{"formula": "a-Ga2O3", "case": "Ga atom (neighbours O at 1.85, 1.87 and 1.87 Å; nearest metal Ga at 2.66 Å; 1.19 Å from the defect) with the most spin in its sphere at an O vacancy with one H 3.0 Å away (charge 0; as H on metal; the missing O was bonded to 3 Ga; the metals nearest to the vacant site are Ga at 1.2 Å, Ga at 1.8 Å, Ga at 2.5 Å, Ga at 3.1 Å and Ga at 3.2 Å)", "xc": "r²SCAN", "remark": "a learned potential made the glass; this form is never the stable one in HSE06", "s contribution to the local spin moment in the PAW sphere [electrons]": 0.118, "p-orbital spin population in the atom's PAW sphere [electrons]": 0.125, "net spin of d character in the atom's projector augmented-wave sphere [electrons]": 0.009}
{"formula": "amorphous ternary oxide containing gallium and zinc in a mole ratio of 1 to 5", "case": "Zn atom (neighbours O at 1.92, 1.96, 1.99 and 2.10 Å; nearest metal Zn at 2.77 Å; 4.54 Å from the defect) at an O vacancy with one H 3.4 Å away (charge 0; as H on metal; the missing O was bonded to 1 Ga and 3 Zn; the metals nearest to the vacant site are Ga at 1.6 Å, Zn at 1.9 Å, Zn at 2.4 Å, Zn at 2.5 Å and Zn at 3.3 Å)", "xc": "LAK on r2SCAN geometries", "remark": "a learned potential made the glass; the structure isn't a minimum in HSE06; this form is never the stable one in HSE06", "s contribution to the local spin moment in the PAW sphere [electrons]": 0.002, "p-orbital spin population in the atom's PAW sphere [electrons]": 0.003, "net spin of d character in the atom's projector augmented-wave sphere [electrons]": 0.003}
{"formula": "amorphous In-Ga-Zn-O (In:Ga:Zn = 2:3:1)", "case": "H atom (neighbours Ga at 1.54 Å (which has 3 O); nearest O at 2.64 and 2.77 Å) at an O vacancy with one H 2.3 Å away (charge 0; as H on metal; the missing O was bonded to 2 Ga and 1 Zn; the metals nearest to the vacant site are Ga at 1.6 Å, Zn at 2.6 Å, Ga at 2.9 Å, Zn at 3.4 Å and Ga at 3.4 Å)", "xc": "r²SCAN", "remark": "a learned potential made the glass; this form is never the stable one in HSE06", "s contribution to the local spin moment in the PAW sphere [electrons]": 0.009}
{"formula": "amorphous In-Ga-Zn-O (In:Ga:Zn = 4:2:3)", "case": "In atom (neighbours O at 2.17, 2.18, 2.21, 2.21, 2.29 and 2.30 Å; nearest metal Zn at 3.02 Å; 7.31 Å from the defect) at an O vacancy holding one H (charge 0; as H on metal; the missing O was bonded to 3 In; nearest metals In at 2.1 Å, In at 2.2 Å, In at 2.3 Å, Ga at 3.0 Å and Zn at 3.4 Å)", "xc": "HSE06 on r2SCAN geometries", "remark": "a learned potential made the glass; it may ionize in a larger cell; this form is never the stable one in HSE06", "s contribution to the local spin moment in the PAW sphere [electrons]": 0.003, "p-orbital spin population in the atom's PAW sphere [electrons]": 0.001, "net spin of d character in the atom's projector augmented-wave sphere [electrons]": 0.000}
{"formula": "amorphous InGaZnO4 of low density (5.53 g/cm³)", "case": "H atom (neighbours Ga at 1.66 Å (which has 3 O), Zn at 1.83 Å (3 O); nearest O at 2.65 and 2.75 Å) at an O vacancy holding one H (charge 0; as H on metal; the missing O was bonded to 1 In, 1 Ga and 1 Zn; nearest metals Ga at 1.7 Å, Zn at 2.2 Å, In at 2.6 Å, Zn at 3.1 Å and Zn at 3.5 Å)", "xc": "LAK on r2SCAN geometries", "remark": "a learned potential made the glass; this form is never the stable one in HSE06", "s contribution to the local spin moment in the PAW sphere [electrons]": 0.006}
{"formula": "amorphous In-Zn oxide (In:Zn = 1:5)", "case": "O atom (neighbours Zn at 2.08 Å (which has 4 O), In at 2.08 Å (5 O), In at 2.15 Å (4 O), In at 2.25 Å (5 O); 3.57 Å from the defect) at an O vacancy holding one H (charge 0; as H on metal; the missing O was bonded to 1 In and 3 Zn; nearest metals Zn at 1.9 Å, Zn at 2.2 Å, Zn at 2.2 Å, In at 2.7 Å and Zn at 3.1 Å)", "xc": "HSE06 on r2SCAN geometries", "remark": "a learned potential made the glass; it may ionize in a larger cell; this form is never the stable one in HSE06", "s contribution to the local spin moment in the PAW sphere [electrons]": 0.008, "p-orbital spin population in the atom's PAW sphere [electrons]": 0.060}
{"formula": "amorphous ternary oxide containing indium and gallium in a mole ratio of 3 to 1", "case": "O atom (neighbours Ga at 1.85 Å (which has 3 O), In at 2.23 Å (5 O), In at 2.27 Å (6 O); 3.12 Å from the defect) at an O vacancy with one H 2.6 Å away (charge 0; as H on metal; the missing O was bonded to 2 In and 1 Ga; the metals nearest to the vacant site are Ga at 1.9 Å, In at 2.3 Å, In at 2.3 Å, Ga at 3.0 Å and In at 3.4 Å)", "xc": "r²SCAN", "remark": "a learned potential made the glass; this form is never the stable one in HSE06", "s contribution to the local spin moment in the PAW sphere [electrons]": 0.005, "p-orbital spin population in the atom's PAW sphere [electrons]": 0.072}
{"formula": "amorphous In-Ga-Zn oxide (In:Ga:Zn = 3:1:1)", "case": "In atom (neighbours O at 2.08, 2.08, 2.10, 2.18 and 2.34 Å; nearest metal Zn at 3.13 Å; 4.15 Å from the defect) at an O vacancy holding one H (charge 0; as H on metal; the missing O was bonded to 2 In and 2 Zn; nearest metals Zn at 1.8 Å, In at 2.1 Å, Zn at 2.5 Å, In at 2.5 Å and Zn at 3.7 Å)", "xc": "r²SCAN", "remark": "a learned potential made the glass; it may ionize in a larger cell; this form is never the stable one in HSE06", "s contribution to the local spin moment in the PAW sphere [electrons]": 0.004, "p-orbital spin population in the atom's PAW sphere [electrons]": 0.001, "net spin of d character in the atom's projector augmented-wave sphere [electrons]": 0.000}
{"formula": "amorphous ternary oxide containing indium and gallium in a mole ratio of 1 to 2", "case": "O atom (neighbours Ga at 1.87 Å (which has 4 O), Ga at 1.92 Å (4 O), In at 2.13 Å (4 O); 4.08 Å from the defect) at an O vacancy holding one H (charge 0; as H on metal; the missing O was bonded to 4 In; nearest metals In at 2.0 Å, In at 2.3 Å, In at 2.4 Å, Ga at 3.4 Å and Ga at 3.6 Å)", "xc": "LAK on r2SCAN geometries", "remark": "a learned potential made the glass; it may ionize in a larger cell; this form is never the stable one in HSE06", "s contribution to the local spin moment in the PAW sphere [electrons]": 0.014, "p-orbital spin population in the atom's PAW sphere [electrons]": 0.029}
{"formula": "amorphous ternary oxide containing gallium and zinc in a mole ratio of 5 to 1", "case": "O atom (neighbours Ga at 1.83 Å (which has 4 O), Ga at 1.97 Å (4 O), Zn at 2.01 Å (4 O); H at 2.08 Å; 2.08 Å from the defect) at interstitial H (charge 0; as unbonded H; nearest metals Zn at 2.4 Å, Ga at 2.6 Å, Ga at 2.7 Å, Ga at 2.7 Å and Ga at 2.8 Å)", "xc": "r²SCAN", "remark": "a learned potential made the glass; this form is never the stable one in HSE06", "s contribution to the local spin moment in the PAW sphere [electrons]": 0.008, "p-orbital spin population in the atom's PAW sphere [electrons]": 0.103}
{"formula": "amorphous In-Ga-Zn-O (In:Ga:Zn = 1:1:2)", "case": "Ga atom (neighbours O at 1.89, 1.96 and 2.20 Å; H at 1.79 Å; nearest metal Ga at 2.83 Å; 1.79 Å from the defect) with the most spin in its sphere at an O vacancy holding one H (charge 0; as H on metal; the missing O was bonded to 1 In, 1 Ga and 1 Zn; nearest metals In at 2.0 Å, Zn at 2.2 Å, Ga at 2.4 Å, Zn at 3.1 Å and Zn at 3.2 Å)", "xc": "LAK on r2SCAN geometries", "remark": "a learned potential made the glass; it may ionize in a larger cell; this form is never the stable one in HSE06", "s contribution to the local spin moment in the PAW sphere [electrons]": 0.185, "p-orbital spin population in the atom's PAW sphere [electrons]": 0.084, "net spin of d character in the atom's projector augmented-wave sphere [electrons]": -0.004}
{"formula": "amorphous ternary oxide containing gallium and zinc in a mole ratio of 1 to 2", "case": "H atom (neighbours Ga at 1.60 Å (which has 3 O), Zn at 1.82 Å (3 O); nearest O at 2.64 and 2.66 Å) at an O vacancy holding one H (charge 0; as H on metal; the missing O was bonded to 2 Ga and 1 Zn; nearest metals Zn at 1.6 Å, Ga at 2.0 Å, Ga at 2.6 Å, Ga at 3.2 Å and Zn at 3.2 Å)", "xc": "r²SCAN", "remark": "a learned potential made the glass; it may ionize in a larger cell; this form is never the stable one in HSE06", "s contribution to the local spin moment in the PAW sphere [electrons]": 0.002}
{"formula": "amorphous In-Ga-Zn-O (In:Ga:Zn = 1:4:1)", "case": "In atom (neighbours O at 2.07, 2.10, 2.12, 2.13 and 2.14 Å; nearest metal Ga at 3.30 Å; 3.12 Å from the defect) at an O vacancy with one H 2.2 Å away (charge 0; as H on metal; the missing O was bonded to 3 Ga; the metals nearest to the vacant site are Ga at 1.6 Å, Ga at 1.7 Å, Ga at 2.4 Å, Ga at 3.7 Å and Ga at 3.7 Å)", "xc": "LAK on r2SCAN geometries", "remark": "a learned potential made the glass; this form is never the stable one in HSE06", "s contribution to the local spin moment in the PAW sphere [electrons]": -0.001, "p-orbital spin population in the atom's PAW sphere [electrons]": 0.000, "net spin of d character in the atom's projector augmented-wave sphere [electrons]": 0.001}
{"formula": "amorphous ternary oxide containing gallium and zinc in a mole ratio of 1 to 1", "case": "Ga atom (neighbours O at 1.86, 1.91 and 1.96 Å; H at 2.02 Å; nearest metal Zn at 2.75 Å; 1.68 Å from the defect) with the most spin in its sphere at an O vacancy holding one H (charge 0; as H on metal; the missing O was bonded to 2 Ga and 2 Zn; nearest metals Ga at 1.7 Å, Ga at 1.9 Å, Zn at 2.2 Å, Zn at 2.4 Å and Zn at 3.5 Å)", "xc": "LAK on r2SCAN geometries", "remark": "a learned potential made the glass; this form is never the stable one in HSE06", "s contribution to the local spin moment in the PAW sphere [electrons]": 0.112, "p-orbital spin population in the atom's PAW sphere [electrons]": 0.096, "net spin of d character in the atom's projector augmented-wave sphere [electrons]": 0.011}
{"formula": "amorphous In-Ga-Zn-O (In:Ga:Zn = 1:1:4)", "case": "O atom (neighbours Zn at 1.91 Å (which has 4 O), Zn at 1.93 Å (3 O), Zn at 2.16 Å (4 O), In at 2.22 Å (6 O); 2.67 Å from the defect) at an O vacancy with one H 2.3 Å away (charge 0; as H on metal; the missing O was bonded to 1 In and 3 Zn; the metals nearest to the vacant site are Zn at 1.7 Å, Zn at 1.8 Å, Zn at 1.8 Å, In at 2.3 Å and Ga at 3.6 Å)", "xc": "LAK on r2SCAN geometries", "remark": "a learned potential made the glass; it may ionize in a larger cell; this form is never the stable one in HSE06", "s contribution to the local spin moment in the PAW sphere [electrons]": 0.002, "p-orbital spin population in the atom's PAW sphere [electrons]": 0.043}
{"formula": "amorphous ternary oxide containing indium and zinc in a mole ratio of 1 to 2", "case": "Zn atom (neighbours O at 2.00, 2.03, 2.13, 2.18 and 2.23 Å; nearest metal Zn at 2.59 Å; 1.83 Å from the defect) at an O vacancy with one H 2.7 Å away (charge 0; as H on metal; the missing O was bonded to 1 In and 3 Zn; the metals nearest to the vacant site are Zn at 1.8 Å, Zn at 1.9 Å, Zn at 1.9 Å, In at 2.6 Å and In at 2.9 Å)", "xc": "LAK on r2SCAN geometries", "remark": "a learned potential made the glass; it may ionize in a larger cell; this form is never the stable one in HSE06", "s contribution to the local spin moment in the PAW sphere [electrons]": 0.005, "p-orbital spin population in the atom's PAW sphere [electrons]": 0.009, "net spin of d character in the atom's projector augmented-wave sphere [electrons]": 0.014}